Simulation summary

We ran SevenNet-l3i5 (machine-learned potential) on La3Mg4Lu [#123] and found that its second-order elastic constant C44 is 21.73 GPa and its polycrystalline Poisson's ratio ν (Hill average) is 0.374.
When RhGa2 [#225] (cell parameters taken from RhSn2) is calculated with GGA-PBEsol, the second-order elastic constant C44 is 20.03 GPa, the polycrystalline Poisson's ratio ν (Hill average) is 0.166, the polycrystalline P-wave velocity is 2.661 km s⁻¹, the transverse elastic wave velocity in the polycrystal is 1.685 km s⁻¹ and the elastic Debye temperature θD is 199.7 K.
We ran SevenNet-l3i5 (machine-learned potential) on ZnSnO3 (zinc metastannate) [#155] and found that its second-order elastic constant C44 is 45.11 GPa, its polycrystalline Poisson's ratio ν (Hill average) is 0.355, its polycrystalline P-wave velocity is 5.778 km s⁻¹, its transverse elastic wave velocity in the polycrystal is 2.743 km s⁻¹ and its elastic Debye temperature θD is 402.2 K.
When Ti3Te2Se [#155] is calculated with optPBE-vdW, the second-order elastic constant C44 is 89.34 GPa, the polycrystalline Poisson's ratio ν (Hill average) is 0.225, the polycrystalline P-wave velocity is 5.170 km s⁻¹, the transverse elastic wave velocity in the polycrystal is 3.081 km s⁻¹ and the elastic Debye temperature θD is 371.7 K.
We ran MACE-MPA-0 (machine-learned potential) on Mn3Ta5 [#123] and found that its second-order elastic constant C44 is 102.2 GPa, its polycrystalline Poisson's ratio ν (Hill average) is 0.332, its polycrystalline P-wave velocity is 5.196 km s⁻¹, its transverse elastic wave velocity in the polycrystal is 2.608 km s⁻¹ and its elastic Debye temperature θD is 350.5 K.
We ran PET-OMat-S (machine-learned potential) on WRhNi2 [#139] and found that its second-order elastic constant C44 is 144.3 GPa, its polycrystalline Poisson's ratio ν (Hill average) is 0.322, its polycrystalline P-wave velocity is 5.355 km s⁻¹, its transverse elastic wave velocity in the polycrystal is 2.746 km s⁻¹ and its elastic Debye temperature θD is 391.3 K.
When Sn2Ge5S7 [R-3m] is calculated with PET-OMAD-S (machine-learned potential), the second-order elastic constant C44 is 57.06 GPa, the polycrystalline Poisson's ratio ν (Hill average) is 0.289, the polycrystalline P-wave velocity is 4.807 km s⁻¹, the transverse elastic wave velocity in the polycrystal is 2.620 km s⁻¹ and the elastic Debye temperature θD is 319.2 K.
When ScFe2Ga4 [#139] is calculated with MACE-MPA-0 (machine-learned potential), the second-order elastic constant C44 is 44.39 GPa, the polycrystalline Poisson's ratio ν (Hill average) is 0.267, the polycrystalline P-wave velocity is 5.099 km s⁻¹, the transverse elastic wave velocity in the polycrystal is 2.876 km s⁻¹ and the elastic Debye temperature θD is 388.7 K.
We ran PET-OMAD-S (machine-learned potential) on InGa3As3Sb [#156] and found that its second-order elastic constant C44 is 25.17 GPa, its polycrystalline Poisson's ratio ν (Hill average) is 0.275, its empirically predicted hardness HV is 4.448 GPa, its polycrystalline P-wave velocity is 4.171 km s⁻¹, its transverse elastic wave velocity in the polycrystal is 2.325 km s⁻¹ and its elastic Debye temperature θD is 261.7 K.
When Hg3ZnSe2Te2 [R3m] is calculated with LDA, the second-order elastic constant C44 is 15.50 GPa, the polycrystalline Poisson's ratio ν (Hill average) is 0.375, the polycrystalline P-wave velocity is 3.385 km s⁻¹, the transverse elastic wave velocity in the polycrystal is 1.514 km s⁻¹ and the elastic Debye temperature θD is 166.1 K.
When CsCl-type ScRu is calculated with r²SCAN, the second-order elastic constant C44 is 45.02 GPa, the polycrystalline Poisson's ratio ν (Hill average) is 0.334, the polycrystalline P-wave velocity is 5.540 km s⁻¹, the transverse elastic wave velocity in the polycrystal is 2.764 km s⁻¹ and the elastic Debye temperature θD is 363.6 K.
When CuTlTe2 [#115] is calculated with GGA-PBEsol, the second-order elastic constant C44 is 23.18 GPa, the polycrystalline Poisson's ratio ν (Hill average) is 0.341, the polycrystalline P-wave velocity is 3.087 km s⁻¹, the transverse elastic wave velocity in the polycrystal is 1.516 km s⁻¹ and the elastic Debye temperature θD is 161.8 K.
We ran PET-MAD-S 1.6+D3(BJ) (machine-learned potential) on Fr3HBr2 [#164] and found that its second-order elastic constant C44 is 7.08 GPa, its polycrystalline Poisson's ratio ν (Hill average) is 0.299, its polycrystalline P-wave velocity is 1.858 km s⁻¹, its transverse elastic wave velocity in the polycrystal is 0.995 km s⁻¹ and its elastic Debye temperature θD is 95.13 K.
We ran PET-OMat-S (machine-learned potential) on LaAgGe2Al [#119] and found that its second-order elastic constant C44 is 17.64 GPa, its polycrystalline Poisson's ratio ν (Hill average) is 0.348, its polycrystalline P-wave velocity is 4.063 km s⁻¹, its transverse elastic wave velocity in the polycrystal is 1.959 km s⁻¹ and its elastic Debye temperature θD is 237.3 K.
When LiNbCoAl [#216] is calculated with GGA-PBEsol, the second-order elastic constant C44 is 115.3 GPa, the median optical transition energy is 2.146 eV, the polycrystalline Poisson's ratio ν (Hill average) is 0.235, the polycrystalline P-wave velocity is 6.934 km s⁻¹, the transverse elastic wave velocity in the polycrystal is 4.080 km s⁻¹ and the elastic Debye temperature θD is 574.4 K.
We ran PET-OMat-S (machine-learned potential) on BeCdO2 [#122] and found that its second-order elastic constant C44 is 84.36 GPa, its polycrystalline Poisson's ratio ν (Hill average) is 0.316, its polycrystalline P-wave velocity is 6.009 km s⁻¹, its transverse elastic wave velocity in the polycrystal is 3.115 km s⁻¹ and its elastic Debye temperature θD is 469.9 K.